Calculated properties

We ran rev-vdW-DF2 on a pair of identically oriented GaSe monolayers stacked as AbbA BccB (at -4% biaxial strain, sites lettered from the bottom, anions in capitals) (remark: not checked against measurements) and found that its electrostatic potential step (vacuum above minus below) is -21.7 mV, its interlayer shear mode of rigid layers is 12.0 cm-1, its interlayer breathing mode of rigid layers is 24.0 cm-1 and its mean electrostatic potential at the upper layer's atoms minus the lower's is -21.4 mV.

When a bilayer of GaSe-type GaInS2 (S-In-Ga-S from the bottom) on HfSe2 in AbC BccB stacking (sites lettered from the bottom, anions in capitals, strained to a common lattice) is calculated with rev-vdW-DF2 (remark: not checked against measurements), the electrostatic potential step (vacuum above minus below) is 273.2 mV, the interlayer shear mode of rigid layers is 11.3 cm-1 and the interlayer breathing mode of rigid layers is 28.1 cm-1.

When a bilayer of HfSSe (S-Hf-Se from the bottom) in AbC AbC stacking (sites lettered from the bottom, anions in capitals) is calculated with rev-vdW-DF2 (remark: not checked against measurements), the electrostatic potential step (vacuum above minus below) is -15.2 mV, the interlayer shear mode of rigid layers is 15.9 cm-1 and the interlayer breathing mode of rigid layers is 30.2 cm-1.

We ran rev-vdW-DF2 on an antiparallel bilayer of CdI2-type ZnBr2 on SnS2 midway between AbC AcB and AbC BaC stacking (sites lettered from the bottom, anions in capitals, strained to a common lattice) (remark: not checked against measurements) and found that its electrostatic potential step (vacuum above minus below) is 106.3 mV.